Simulation summary

Crystal	Space group	Case	Method	Remark	Ge 2p binding energy shift with respect to the pristine bulk [eV]	Initial-state Ge 2p binding-energy shift with respect to the pristine crystal [eV]	Screening contribution to the Ge 2p binding-energy shift with respect to the pristine crystal [eV]
diamond-cubic Ge	Fd-3m	vacancy of Ge next to interstitial H, at the measured lattice, charge -1, atom: Ge with 3 Ge at 2.48 to 2.51 Å, 2.0 Å from the defect	r2SCAN ΔSCF	such values missed their lab check; the ground state's spin is unsure; one k-point can split like atoms by about 0.3 eV	-0.95	-0.93	-0.02